Calculated properties

- KNa₂Sb (space group Fm3̄m): rSCAN formation energy -0.56 eV per atom
- HfZrSn (space group P4/nmm): DFT (r2SCAN) formation energy -0.46 eV per atom
- P4SeTe5 (space group C2/m): hybrid DFT (HSE06) formation energy 0.24 eV per atom
- NaAuC₂ (space group P4/mmm): RPA@r2SCAN formation energy 0.20 eV per atom
- Ga₂BNSb₂ (space group Imm2): PET-MAD-S 1.6 (machine-learned potential) formation energy 0.10 eV per atom
- Rh₃Cu₂In (space group P4/mmm): PET-OMat-S (machine-learned potential) formation energy -0.03 eV per atom
- Ag₂VAsO₆ (space group P1̄): DFT (PBEsol) formation energy -1.28 eV per atom
- MgSeO (space group P2₁3): DFT-LDA (remark: doubtful: it includes the strain energy of another functional's geometry) formation energy -1.46 eV per atom